Compound, System, Theory, Remark, Result
gaseous Ga2(C12H26N2O2)2(Me)2 (C12H26N2O2 has SMILES CN(C)CCN(CC(C)(C)[O-])CC(C)(C)[O-]), "from the P21/c crystal, 2 f.u. per primitive cell, hypothetical, assumed isostructural with the Al analogue", rev-vdW-DF2, -, total dipole moment 0.92 D; average Ga–O bond length 1.953 Å; average Ga–C bond length 1.973 Å; average Ga–N bond length 2.372 Å
gaseous Ir(SiHCl2)Cl2, -, ωB97X-D3(BJ), -, permanent dipole moment 0.92 D
gaseous InCl2F, -, ωB97X-D3(BJ), -, permanent dipole moment 0.97 D
gaseous W(N(CH3)2)Br4, -, ωB97X-D3(BJ), -, permanent dipole moment 5.65 D
gaseous CH3CH2NH2, -, PBE0-D3(BJ), -, "permanent electric dipole moment 1.29 D; HOMO energy -6.87 eV; calculated HOMO–LUMO separation 6.68 eV; zero-point energy, E_ZPE 243.9 kJ/mol; standard molar entropy at 298 K 272 J/(mol K)"
gaseous Co(C10H16)(C5Me5) (C10H16 has SMILES CC1=C(C)C(C)C(C)=C1C), "from the crystal with space group Pbca, 8 formula units per primitive cell, hypothetical packing copied from the Rh analogue", rev-vdW-DF2, -, total dipole moment 0.68 D; average Co–C bond length 2.034 Å
gaseous Y(SiHCl2)Cl2, -, ωB97X-D3(BJ), a species has a lower isomer, permanent dipole moment 1.78 D
gaseous Ta(CH3)4I, -, ωB97X-D3(BJ), -, permanent dipole moment 2.30 D